Computed values

monoclinic WMo$_3$S$_2$Te$_6$ (Pm, no. 6), neutral vacancy on the Mo sublattice (V$_{Mo}$) (site 1 of 3), simulation box of 24 atoms | HSE06+D3(BJ) | density of electronic states g(E) within roughly 0.4 eV on either side of the Fermi level: 0.268 states/eV per atom
4H-Ag (P63/mmc) | hybrid DFT (HSE06) (remark: doubtful: the k-mesh, or the interpolation on it, may be too coarse) | density of electronic states g(E) within roughly 0.4 eV on either side of the Fermi level: 0.237 states/eV per atom
rhombohedral Ba$_2$Pd$_6$AuB (R$\bar{3}$m, no. 166), Pt on the Pd site (Pt$_{Pd}$), 1 of 24 replaced | DFT (r2SCAN) | density of electronic states g(E) within roughly 0.4 eV on either side of the Fermi level: 0.245 states/eV per atom
tetragonal ScPtAu (I4mm, no. 107), Ti on the Sc site (Ti$_{Sc}$), with 20% titanium | DFT (r2SCAN) | density of electronic states g(E) within roughly 0.4 eV on either side of the Fermi level: 0.433 states/eV per atom
tetragonal La$_2$Ir$_4$CuAs$_3$ (P$\bar{4}$m2, no. 115), neutral vacancy on the La sublattice (V$_{La}$), simulation box of 30 atoms | DFT (r2SCAN) | density of electronic states g(E) within roughly 0.4 eV on either side of the Fermi level: 0.423 states/eV per atom
MnPt14Pd (P4/mmm), neutral Pt vacancy (site 3 of 5), 32-atom cell | hybrid DFT (HSE06) | density of electronic states g(E) within roughly 0.4 eV on either side of the Fermi level: 0.630 states/eV per atom | spin polarization around the Fermi energy: -37.25 % | cell spin magnetic moment: 23.86 Bohr magnetons | highest spin moment of any atom: 4.379 Bohr magnetons
tetragonal Sr$_2$IrCoSi$_2$ (P$\bar{4}$m2, no. 115) | TASK | density of electronic states g(E) within roughly 0.4 eV on either side of the Fermi level: 0.469 states/eV per atom
rhombohedral Zr$_2$TiVC$_4$ (R3m, no. 160) | DFT (PBEsol) | density of electronic states g(E) within roughly 0.4 eV on either side of the Fermi level: 0.290 states/eV per atom
cubic MgCu$_5$ (F$\bar{4}$3m, no. 216) | GAM | density of electronic states g(E) within roughly 0.4 eV on either side of the Fermi level: 0.334 states/eV per atom
HfNbN2 (Pbcm), neutral Hf-on-Nb antisite, 32-atom cell | DFT (PBEsol) | density of electronic states g(E) within roughly 0.4 eV on either side of the Fermi level: 0.315 states/eV per atom
Ta4VN5 (P-6m2), neutral Ta vacancy (site 2 of 2), 40-atom cell | DFT (r2SCAN) | density of electronic states g(E) within roughly 0.4 eV on either side of the Fermi level: 0.156 states/eV per atom | spin polarization around the Fermi energy: 9.51 % | cell spin magnetic moment: 1.16 Bohr magnetons | highest spin moment of any atom: 0.471 Bohr magnetons
La5Ru2Zn (Fmmm), Hf substituting for La (3-fold site), 1 in 20 | HISS | density of electronic states g(E) within roughly 0.4 eV on either side of the Fermi level: 0.733 states/eV per atom